| Compound | Symmetry | Case | Theory | Ionization potential (IP) [eV] |
|---|---|---|---|---|
| InAl<sub>3</sub>N<sub>4</sub>(11-20) | R3m | 6.4-Å-thick slab | HSEsol+SOC | 6.06 |
| Cs<sub>2</sub>RbFeF<sub>6</sub>(110) | Fm-3m | 13.0-Å-thick slab | HISS | 8.21 |
| Pb<sub>4</sub>SnSeTe<sub>4</sub>(110) | I4mm | 9.5-Å-thick slab | r2SCAN meta-GGA | 4.52 |
| Ba<sub>2</sub>ThCu<sub>2</sub>Se<sub>5</sub>(010) | C2/m | 6.3-Å-thick slab | HSEsol | 4.37 |